Simulation summary

Crystal; System; Theory; Remark; Result
acetylacetone (enol) adsorbed on α-cristobalite SiO2(101) with 2.4 OSiMe3 and 2.4 OH per nm²; coverage 0.61 per nm², intact; r²SCAN+rVV10; "distant slab atoms move, so it may depend on the cell's size; one of several forms of this termination; at best metastable, as a reacted form is lower in r2SCAN+rVV10"; "shortest donor-H-to-acceptor distance in O-H···O hydrogen bonds from the surface 1.71 Å; largest C-C bond length change, adsorbed minus free molecule -0.016 Å; maximum change in C–O bond length upon adsorption 0.012 Å; maximum change in O–H bond length upon adsorption -0.012 Å"
PhSH adsorbed on β-Si3N4(0001) with 6.0 F and 6.0 NH per nm²; coverage 0.67 per nm², intact; r²SCAN+rVV10; -; shortest N-H···S hydrogen bond length, from surface H to acceptor S 2.58 Å